Simulation summary

PbF2 (Fm-3m, cubic)
functional: PBE+D3
frequency of the highest optical mode at Γ with LO–TO splitting: 316 cm^-1
ω_LO(q → 0): 316 cm^-1
experimental value: zone-centre LO phonon 337.5 cm⁻¹ (fluorite, F1u mode, infrared)

Sn4As3 (R-3m)
functional: r2SCAN+rVV10
remark: the same as without the splitting, since it is a metal in r²SCAN+rVV10
frequency of the highest optical mode at Γ with LO–TO splitting: 172 cm^-1

Ba2CuTeO6 (C2/m, monoclinic)
functional: r2SCAN+D4
remark: with HSE06's ε∞
frequency of the highest optical mode at Γ with LO–TO splitting: 728 cm^-1

Si
functional: r²SCAN
frequency of the highest optical mode at Γ with LO–TO splitting: 518 cm^-1
experimental value: zone-centre LO phonon 64 meV (298 K)

Cs2SO4 (Pnma)
functional: PBE+D3
frequency of the highest optical mode at Γ with LO–TO splitting: 1108 cm^-1

Ca12Al14O33 (I-4, tetragonal)
functional: r²SCAN
frequency of the highest optical mode at Γ with LO–TO splitting: 935 cm^-1

rock salt EuSe
functional: rev-vdW-DF2
remark: the same as without the splitting, since it is a metal in rev-vdW-DF2
frequency of the highest optical mode at Γ with LO–TO splitting: 145 cm^-1
experimental value: zone-centre LO phonon 182 cm⁻¹ (cubic, 300 K, IR measurement)

HgCl (I4/mmm)
functional: r2SCAN+rVV10
frequency of the highest optical mode at Γ with LO–TO splitting: 276 cm^-1

Li2ZrF6 (P-31m, trigonal)
functional: B3LYP
frequency of the highest optical mode at Γ with LO–TO splitting: 618 cm^-1

CsCl-type CsI
functional: BLYP
frequency of the highest optical mode at Γ with LO–TO splitting: 72.4 cm^-1
ω_LO(q → 0): 72.4 cm^-1
experimental value: zone-centre LO phonon 85 cm⁻¹ (CsCl type, infrared reflectivity oscillator fit)

tetragonal SrWO4
functional: GGA-PBEsol
frequency of the highest optical mode at Γ with LO–TO splitting: 915 cm^-1

spinel ZnGa2O4
functional: r2SCAN+rVV10
frequency of the highest optical mode at Γ with LO–TO splitting: 716 cm^-1